Relaxed structures from a DFT study of Cd on Ga's site at the Sb core of the 30° Shockley partial in GaSb (F-43m)

They can include metastable forms and reference structures, such as a clean host or a free molecule. Learned potentials proposed many of the starting structures, and made any amorphous part.

The defect in the dipole's cell (CdGa287Sb288, charge -1), relaxed in r2SCAN:
576
Lattice="23.1983 -21.2788 1.0439 21.9976 21.2788 -0.9209 0 0 17.3492" pbc="T T T"
Sb 13.515 10.183 -0.389
Ga 31.033 11.067 -0.307
Sb 18.607 6.644 -0.198
Sb 26.116 6.608 -0.163
Ga 21.117 7.515 -0.162
Ga 28.608 7.484 -0.22
Sb 28.569 10.125 -0.223
Sb 21.086 10.169 -0.175
Ga 23.593 11.048 -0.169
Ga 16.042 11.055 -0.248
Sb 16.068 13.719 -0.219
Ga 26.088 14.585 -0.161
Sb 23.702 3.076 -0.078
Ga 18.676 3.992 -0.127
Ga 26.193 3.96 -0.105
Sb 23.586 13.704 -0.131
Ga 18.591 14.595 -0.142
Sb 26.127 17.243 -0.083
Sb 18.66 17.253 -0.054
Ga 21.184 18.152 -0.026
Sb 14.03 -0.456 0.144
Ga 23.822 0.425 0.052
Ga 16.468 0.466 0.057
Ga 14.021 -3.115 0.304
Ga 29.064 -3.093 0.264
Sb 31.692 -7.499 0.433
Sb 34.227 -3.875 0.433
Cd 11.609 -6.925 0.473
Ga 34.21 -6.56 0.535
Sb 11.65 -4.186 0.509
Sb 8.968 -7.608 0.661
Ga 6.62 -3.136 0.772
Ga 36.774 -3.035 0.929
Sb 6.651 -0.452 0.934
Ga 4.217 0.478 1.046
Sb 44.599 -0.46 1.181
Ga 42.124 0.445 1.246
Sb 4.567 3.122 1.306
Sb 36.935 -0.39 1.406
Ga 7.119 4 1.377
Sb 7.178 6.66 1.479
Ga 37.319 4.057 1.62
Sb 37.355 6.693 1.654
Ga 9.716 7.505 1.691
Sb 12.36 3.052 1.831
Sb 34.832 3.222 1.825
Ga 32.363 7.582 1.799
Sb 32.347 10.218 1.82
Ga 12.255 11.101 1.753
Ga 14.866 3.981 1.947
Sb 14.811 6.64 1.862
Sb 29.89 6.637 1.938
Sb 17.31 10.178 1.935
Sb 10.354 -0.649 2.002
Ga 29.948 3.984 2.007
Sb 22.371 6.623 2.017
Ga 17.329 7.52 1.956
Ga 24.872 7.502 2.008
Sb 24.836 10.154 1.998
Ga 27.335 11.035 1.953
Ga 19.826 11.053 1.991
Sb 19.836 13.711 2.03
Sb 27.294 13.687 2.008
Ga 22.346 14.595 2.05
Sb 32.52 -0.433 2.132
Sb 19.94 3.09 2.066
Sb 27.463 3.089 2.067
Ga 22.441 3.969 2.078
Sb 22.405 17.252 2.137
Ga 24.914 18.148 2.113
Sb 25.13 -0.454 2.211
Ga 20.092 0.44 2.242
Ga 27.621 0.436 2.168
Ga 22.768 -17.267 2.348
Sb 17.607 -0.453 2.285
Ga 12.731 0.443 2.257
Sb 20.265 -18.168 2.381
Sb 22.834 -14.611 2.428
Ga 25.345 -13.724 2.44
Ga 22.83 -6.642 2.438
Sb 22.769 -3.988 2.369
Ga 17.744 -3.11 2.395
Ga 25.27 -3.106 2.374
Ga 17.848 -13.706 2.494
Sb 17.851 -11.057 2.518
Sb 25.369 -11.066 2.472
Ga 20.349 -10.176 2.472
Ga 27.883 -10.184 2.519
Sb 20.331 -7.523 2.453
Sb 27.878 -7.525 2.492
Sb 15.267 -4.015 2.472
Sb 30.352 -3.976 2.477
Ga 32.862 -3.05 2.529
Ga 15.32 -6.675 2.563
Ga 30.392 -6.636 2.574
Ga 10.356 -3.245 2.589
Sb 32.941 -11.094 2.684
Ga 12.87 -10.218 2.695
Sb 35.476 -7.498 2.739
Ga 34.81 0.71 2.66
Sb 12.88 -7.605 2.778
Ga 7.781 -6.727 2.833
Sb 7.858 -4.077 2.883
Ga 38.009 -6.653 2.983
Ga 8.108 0.47 2.992
Sb 38.066 -3.992 3.07
Ga 40.616 -3.128 3.168
Sb 3.053 -0.461 3.22
Ga 0.581 0.453 3.286
Sb 40.891 -0.474 3.399
Ga 38.425 0.393 3.501
Sb 8.427 3.082 3.533
Sb 38.541 3.083 3.731
Ga 10.997 3.889 3.922
Sb 10.994 6.58 3.893
Ga 36.123 7.536 3.858
Ga 33.626 4.174 3.986
Sb 33.591 6.779 3.979
Ga 13.514 7.504 4.004
Sb 13.516 10.183 3.951
Ga 31.099 11.061 4.016
Sb 18.595 6.629 4.142
Ga 28.637 7.522 4.111
Sb 28.601 10.171 4.11
Ga 16.038 11.063 4.091
Sb 16.057 13.729 4.125
Sb 16.148 3.088 4.159
Sb 31.209 3.092 4.159
Ga 18.662 3.972 4.214
Ga 26.204 3.972 4.23
Sb 26.142 6.626 4.172
Ga 21.107 7.507 4.177
Sb 21.082 10.163 4.163
Ga 23.589 11.047 4.17
Sb 23.583 13.705 4.213
Ga 18.582 14.596 4.203
Ga 26.082 14.592 4.187
Ga 31.276 0.412 4.311
Sb 23.713 3.088 4.256
Sb 18.641 17.253 4.297
Sb 26.162 17.252 4.251
Ga 21.162 18.15 4.319
Sb 21.393 -0.45 4.396
Sb 28.806 -0.454 4.392
Ga 16.287 0.441 4.423
Ga 23.878 0.437 4.373
Sb 24 -18.162 4.51
Ga 26.522 -17.261 4.527
Ga 21.508 -3.103 4.529
Sb 13.787 -0.482 4.537
Ga 19.023 -17.273 4.569
Sb 19.085 -14.616 4.641
Sb 26.596 -14.604 4.613
Ga 21.584 -13.725 4.606
Sb 21.601 -11.067 4.636
Ga 24.106 -10.183 4.637
Sb 24.091 -7.527 4.616
Ga 19.099 -6.649 4.637
Ga 26.6 -6.649 4.645
Sb 19.02 -3.995 4.56
Sb 26.543 -3.994 4.566
Ga 14.006 -3.136 4.636
Ga 29.049 -3.098 4.608
Ga 29.118 -13.72 4.681
Sb 29.156 -11.056 4.702
Ga 16.607 -10.183 4.703
Sb 16.615 -7.533 4.699
Sb 14.134 -11.12 4.809
Ga 31.682 -10.175 4.825
Sb 31.698 -7.498 4.768
Sb 11.518 -3.988 4.85
Sb 34.246 -3.877 4.767
Ga 11.567 -6.665 4.862
Ga 34.218 -6.562 4.868
Sb 9.075 -7.57 4.971
Ga 6.681 -3.149 5.092
Ga 36.817 -3.08 5.244
Sb 6.92 -0.478 5.207
Ga 34.9 0.702 5.173
Ga 4.421 0.45 5.338
Sb 44.512 -0.46 5.554
Ga 42.035 0.446 5.633
Sb 4.595 3.11 5.633
Sb 37.183 -0.463 5.687
Ga 7.136 3.987 5.697
Sb 7.189 6.651 5.805
Ga 37.351 4.046 5.922
Sb 37.375 6.678 5.999
Ga 9.722 7.503 6.022
Sb 34.876 3.199 6.075
Ga 12.254 11.102 6.09
Sb 12.318 3.024 6.186
Sb 14.796 6.618 6.205
Ga 32.358 7.58 6.183
Sb 32.342 10.215 6.185
Ga 14.843 3.95 6.292
Ga 29.939 3.989 6.305
Sb 29.883 6.643 6.277
Ga 17.317 7.506 6.294
Ga 24.879 7.504 6.339
Sb 17.305 10.168 6.269
Sb 24.842 10.157 6.332
Ga 19.823 11.045 6.328
Ga 27.343 11.034 6.291
Sb 27.326 13.684 6.332
Sb 32.748 -0.376 6.412
Sb 19.946 3.091 6.401
Sb 27.457 3.091 6.407
Ga 22.446 3.971 6.414
Sb 22.377 6.625 6.351
Sb 19.835 13.703 6.366
Ga 22.344 14.593 6.388
Ga 24.923 18.155 6.436
Ga 20.119 0.44 6.537
Sb 22.413 17.251 6.463
Sb 17.641 -0.458 6.556
Sb 25.096 -0.456 6.577
Ga 27.574 0.437 6.551
Sb 20.25 -18.168 6.724
Ga 22.758 -17.266 6.691
Sb 22.769 -3.989 6.713
Ga 17.754 -3.113 6.716
Ga 25.267 -3.107 6.715
Sb 22.83 -14.61 6.767
Ga 17.861 -13.708 6.827
Ga 25.34 -13.717 6.78
Sb 25.372 -11.059 6.808
Ga 20.358 -10.178 6.814
Sb 20.347 -7.525 6.806
Sb 27.891 -7.514 6.827
Ga 22.841 -6.642 6.785
Sb 15.274 -4.017 6.797
Sb 30.376 -3.955 6.808
Ga 12.567 0.415 6.758
Sb 17.862 -11.06 6.86
Ga 27.887 -10.175 6.859
Ga 15.325 -6.672 6.856
Ga 30.408 -6.62 6.907
Ga 32.891 -3.012 6.851
Sb 32.942 -11.095 7.021
Ga 12.857 -10.228 6.959
Sb 12.841 -7.588 6.971
Sb 35.469 -7.497 7.081
Ga 10.315 -3.266 7.132
Ga 7.826 -6.73 7.167
Ga 37.998 -6.647 7.334
Sb 7.822 -4.087 7.258
Sb 38.045 -3.984 7.439
Ga 40.591 -3.119 7.519
Sb 3.109 -0.453 7.481
Ga 7.94 0.476 7.498
Ga 0.634 0.455 7.563
Sb 10.291 -0.673 7.752
Sb 40.771 -0.457 7.796
Ga 38.285 0.472 7.942
Sb 8.393 3.09 7.886
Sb 38.519 3.126 8.085
Sb 10.982 6.582 8.234
Ga 36.115 7.559 8.179
Ga 10.976 3.894 8.271
Ga 33.643 4.011 8.298
Sb 33.628 6.667 8.305
Ga 13.506 7.503 8.342
Sb 13.513 10.181 8.286
Ga 16.039 11.054 8.426
Ga 31.081 11.069 8.364
Sb 16.167 3.084 8.495
Sb 31.177 3.123 8.484
Ga 18.669 3.982 8.548
Sb 18.604 6.636 8.477
Sb 26.131 6.626 8.512
Ga 21.115 7.511 8.513
Ga 28.627 7.508 8.455
Sb 21.085 10.166 8.5
Sb 28.595 10.159 8.451
Ga 23.593 11.046 8.506
Sb 16.061 13.718 8.456
Sb 23.592 13.703 8.545
Ga 18.583 14.594 8.533
Ga 26.096 14.585 8.514
Ga 31.405 0.481 8.555
Sb 23.708 3.085 8.596
Ga 26.202 3.973 8.57
Sb 26.123 17.242 8.592
Sb 18.659 17.252 8.621
Ga 21.183 18.153 8.649
Sb 21.338 -0.451 8.746
Sb 28.913 -0.443 8.689
Ga 16.458 0.444 8.731
Ga 23.826 0.432 8.726
Sb 24.012 -18.162 8.839
Sb 14.016 -0.488 8.822
Ga 19.022 -17.272 8.915
Ga 26.533 -17.264 8.852
Sb 26.601 -14.607 8.942
Ga 21.586 -13.726 8.947
Sb 19.003 -3.99 8.9
Sb 26.556 -3.983 8.902
Ga 21.495 -3.104 8.867
Ga 29.066 -3.092 8.939
Sb 19.086 -14.615 8.983
Ga 29.126 -13.732 9.012
Sb 21.611 -11.07 8.975
Sb 29.157 -11.065 9.038
Ga 16.597 -10.188 9.036
Ga 24.114 -10.181 8.976
Sb 16.574 -7.535 9.027
Sb 24.112 -7.524 8.954
Ga 19.067 -6.645 8.963
Ga 26.617 -6.64 8.981
Ga 14.036 -3.154 8.977
Sb 14.1 -11.072 9.13
Sb 31.691 -7.499 9.108
Sb 34.227 -3.875 9.108
Ga 31.68 -10.177 9.161
Ga 11.616 -6.837 9.171
Ga 34.209 -6.561 9.21
Sb 11.626 -4.221 9.182
Sb 9.078 -7.578 9.32
Ga 6.615 -3.137 9.448
Ga 36.774 -3.036 9.605
Sb 6.653 -0.456 9.609
Ga 4.218 0.478 9.722
Sb 44.598 -0.459 9.856
Ga 42.123 0.444 9.921
Sb 4.568 3.121 9.981
Sb 36.935 -0.392 10.082
Ga 7.124 3.988 10.051
Sb 7.179 6.651 10.153
Ga 37.323 4.041 10.291
Sb 37.366 6.673 10.321
Ga 9.715 7.503 10.365
Ga 12.254 11.1 10.427
Sb 12.358 3.042 10.504
Sb 34.833 3.221 10.501
Sb 14.809 6.635 10.536
Ga 32.366 7.57 10.476
Sb 32.345 10.207 10.506
Ga 14.864 3.974 10.622
Sb 29.89 6.639 10.614
Ga 17.327 7.516 10.63
Sb 17.308 10.176 10.608
Ga 27.344 11.039 10.63
Sb 10.368 -0.681 10.679
Sb 19.941 3.091 10.741
Sb 27.465 3.091 10.741
Ga 29.949 3.984 10.681
Sb 22.374 6.625 10.69
Ga 24.876 7.506 10.682
Sb 24.843 10.159 10.671
Ga 19.824 11.052 10.665
Sb 19.831 13.71 10.701
Sb 27.332 13.69 10.664
Ga 22.339 14.595 10.717
Sb 32.52 -0.434 10.807
Ga 27.623 0.438 10.842
Ga 22.443 3.971 10.752
Sb 22.404 17.252 10.811
Ga 24.913 18.149 10.79
Sb 25.132 -0.452 10.885
Ga 12.735 0.432 10.937
Ga 20.093 0.441 10.916
Ga 22.768 -17.267 11.024
Sb 22.772 -3.986 11.044
Ga 25.272 -3.104 11.048
Sb 17.607 -0.452 10.963
Sb 20.265 -18.169 11.057
Sb 22.836 -14.612 11.105
Ga 25.346 -13.725 11.116
Sb 25.371 -11.067 11.148
Ga 20.357 -10.179 11.143
Sb 20.35 -7.525 11.119
Ga 22.844 -6.64 11.108
Ga 17.752 -3.108 11.07
Ga 17.855 -13.712 11.165
Sb 17.861 -11.063 11.19
Ga 27.884 -10.183 11.194
Sb 27.88 -7.525 11.169
Ga 15.32 -6.667 11.206
Sb 15.272 -4.011 11.158
Sb 30.353 -3.976 11.152
Ga 32.862 -3.051 11.204
Ga 12.859 -10.225 11.334
Sb 12.84 -7.583 11.346
Ga 30.394 -6.636 11.251
Ga 10.347 -3.271 11.297
Ga 34.81 0.709 11.336
Sb 32.94 -11.095 11.359
Sb 35.474 -7.499 11.414
Ga 7.834 -6.719 11.517
Sb 7.846 -4.073 11.566
Ga 38.006 -6.653 11.659
Sb 38.065 -3.992 11.746
Ga 8.114 0.448 11.671
Ga 40.614 -3.128 11.842
Sb 3.051 -0.46 11.894
Ga 0.58 0.454 11.961
Sb 40.89 -0.474 12.075
Ga 38.424 0.393 12.179
Sb 8.433 3.067 12.206
Sb 38.541 3.083 12.41
Ga 36.124 7.534 12.505
Ga 10.999 3.887 12.596
Sb 10.994 6.578 12.566
Sb 13.515 10.183 12.624
Ga 33.627 4.176 12.662
Sb 33.592 6.781 12.658
Ga 13.514 7.503 12.677
Ga 31.101 11.062 12.706
Sb 16.149 3.088 12.834
Sb 31.21 3.093 12.833
Sb 18.596 6.629 12.815
Sb 26.143 6.627 12.847
Ga 28.638 7.523 12.79
Sb 21.083 10.163 12.835
Sb 28.602 10.172 12.789
Ga 23.59 11.047 12.842
Ga 16.038 11.062 12.765
Sb 16.056 13.728 12.798
Ga 26.083 14.591 12.838
Sb 23.714 3.088 12.931
Ga 18.663 3.972 12.889
Ga 26.205 3.973 12.905
Ga 21.107 7.507 12.85
Sb 23.583 13.705 12.871
Ga 18.581 14.596 12.876
Sb 26.162 17.251 12.925
Ga 23.879 0.438 13.047
Ga 31.276 0.413 12.986
Sb 18.64 17.254 12.972
Ga 21.161 18.15 12.994
Sb 28.806 -0.454 13.067
Sb 21.394 -0.449 13.07
Ga 16.288 0.442 13.103
Sb 24 -18.162 13.186
Ga 19.023 -17.272 13.245
Ga 26.522 -17.262 13.202
Sb 19.02 -3.993 13.236
Sb 26.543 -3.994 13.241
Ga 21.508 -3.102 13.203
Sb 13.788 -0.48 13.221
Sb 19.085 -14.615 13.318
Sb 26.596 -14.605 13.289
Ga 21.584 -13.724 13.281
Sb 21.6 -11.067 13.313
Ga 24.105 -10.183 13.311
Sb 16.622 -7.535 13.342
Sb 24.091 -7.527 13.293
Ga 19.102 -6.647 13.285
Ga 26.599 -6.648 13.321
Ga 14.007 -3.134 13.326
Ga 29.049 -3.098 13.283
Ga 29.119 -13.721 13.354
Sb 14.137 -11.123 13.449
Sb 29.156 -11.057 13.377
Ga 16.61 -10.184 13.368
Sb 31.698 -7.499 13.444
Sb 34.246 -3.877 13.443
Ga 31.682 -10.176 13.5
Ga 11.571 -6.667 13.498
Ga 34.217 -6.562 13.544
Sb 11.522 -3.989 13.546
Sb 9.081 -7.569 13.671
Ga 6.68 -3.15 13.79
Ga 34.9 0.704 13.849
Ga 36.816 -3.079 13.92
Sb 6.917 -0.478 13.889
Ga 4.42 0.451 14.011
Sb 44.511 -0.46 14.228
Ga 42.034 0.448 14.308
Sb 4.596 3.11 14.307
Sb 37.182 -0.462 14.364
Ga 7.137 3.987 14.367
Sb 7.19 6.651 14.476
Ga 37.346 4.062 14.595
Sb 37.364 6.697 14.668
Ga 9.723 7.503 14.696
Sb 34.875 3.201 14.751
Ga 12.255 11.102 14.764
Sb 12.322 3.034 14.859
Sb 14.798 6.624 14.878
Ga 32.357 7.596 14.861
Sb 17.307 10.17 14.943
Sb 32.347 10.23 14.873
Ga 14.847 3.958 14.966
Ga 29.94 3.99 14.979
Sb 22.374 6.623 15.024
Sb 29.884 6.643 14.953
Ga 17.32 7.51 14.968
Ga 24.875 7.501 15.013
Sb 24.837 10.154 15.005
Ga 19.825 11.047 15.001
Ga 27.335 11.033 14.969
Sb 19.84 13.705 15.037
Sb 27.292 13.683 14.99
Sb 32.747 -0.375 15.087
Sb 19.946 3.091 15.076
Sb 27.457 3.089 15.081
Ga 22.445 3.97 15.088
Ga 22.35 14.593 15.055
Sb 22.414 17.251 15.137
Ga 24.924 18.153 15.112
Sb 17.642 -0.456 15.233
Ga 20.12 0.441 15.211
Ga 27.573 0.436 15.225
Sb 25.095 -0.457 15.252
Sb 20.249 -18.166 15.4
Ga 22.757 -17.265 15.366
Sb 22.828 -14.609 15.444
Sb 22.765 -3.989 15.388
Ga 17.746 -3.112 15.393
Ga 25.265 -3.108 15.389
Ga 12.565 0.43 15.439
Ga 17.855 -13.702 15.5
Ga 25.338 -13.716 15.455
Sb 17.854 -11.054 15.535
Sb 25.37 -11.058 15.484
Ga 20.35 -10.174 15.487
Ga 27.886 -10.175 15.533
Sb 12.906 -7.617 15.53
Sb 20.328 -7.522 15.475
Sb 27.888 -7.514 15.504
Ga 15.345 -6.678 15.496
Ga 22.827 -6.643 15.457
Sb 15.271 -4.017 15.484
Sb 30.376 -3.954 15.483
Ga 32.89 -3.011 15.526
Ga 12.874 -10.229 15.598
Ga 30.406 -6.619 15.583
Sb 32.943 -11.096 15.695
Sb 35.471 -7.497 15.756
Ga 10.329 -3.238 15.839
Ga 7.785 -6.739 15.86
Sb 7.837 -4.092 15.941
Ga 38 -6.648 16.009
Sb 38.045 -3.984 16.113
Ga 40.59 -3.116 16.194
Sb 3.108 -0.453 16.154
Ga 0.634 0.455 16.237
Ga 7.931 0.497 16.176
Sb 10.28 -0.639 16.423
Sb 40.769 -0.453 16.471
Ga 38.283 0.482 16.617
Sb 8.388 3.106 16.563
Sb 38.513 3.139 16.76
Ga 10.976 3.899 16.946
Sb 10.984 6.586 16.909
Ga 36.109 7.583 16.856
Ga 33.642 4.018 16.972
Sb 33.627 6.674 16.981
Ga 13.508 7.506 17.017
Ga 31.404 0.482 17.23
Sb 16.176 3.101 17.169
Sb 31.176 3.124 17.159
Sb 21.334 -0.456 17.421
Sb 28.912 -0.444 17.364
Sb 24.012 -18.162 17.513
Ga 26.533 -17.263 17.526
Ga 21.489 -3.108 17.542
Ga 19.019 -17.267 17.59
Sb 26.601 -14.606 17.615
Ga 21.58 -13.722 17.621
Sb 24.099 -7.523 17.629
Ga 19.048 -6.649 17.64
Sb 18.998 -3.992 17.575
Sb 26.554 -3.984 17.576
Sb 19.079 -14.609 17.658
Ga 29.126 -13.73 17.683
Sb 21.603 -11.065 17.65
Sb 29.157 -11.064 17.711
Ga 16.585 -10.18 17.712
Ga 24.108 -10.18 17.65
Sb 16.554 -7.529 17.703
Ga 26.608 -6.641 17.655
Sb 14.086 -11.05 17.806
Ga 31.681 -10.177 17.835
